DFT results

Task: estimate the DFT-HSE06 result for H_i near the SiO₂/Si₀.₇₅Ge₀.₂₅(110) interface, Si₀.₇₅Ge₀.₂₅ coherently strained to Si (amorphous SiO₂ layer, 5.2 Å away from interface 2, bonded to 1 oxygen when the charge is +1 and to 1 silicon when it is -1) (remark: one site in one model; a metastable level; this method missed its lab check).
Answer: transition level above valence band of Si0.75Ge0.25 (0/-1) 0.38 eV, transition level below conduction band of Si0.75Ge0.25 (0/-1) 0.52 eV, transition level above valence band of amorphous SiO2 (0/-1) 4.24 eV and transition level below conduction band of amorphous SiO2 (0/-1) 3.23 eV

Task: estimate the TASK result for interstitial H near the interface of HfO2/SiO2 on Si0.75Ge0.25(001) strained to Si (1.6 Å into the amorphous SiO2 from interface 1, the upper (001) face of Si0.75Ge0.25 against SiO2, bonded to 1 O at charge +1, bonded to 1 Si at charge -1) (remark: one site in one model; one charge is only metastable; a lower state of another sort isn't counted; its depth differs with its charge; the same calculation in HSE06 missed its lab check).
Answer: transition level above valence band of Si0.75Ge0.25 (+1/0) 0.85 eV and transition level above valence band of Si0.75Ge0.25 (+1/-1) -0.48 eV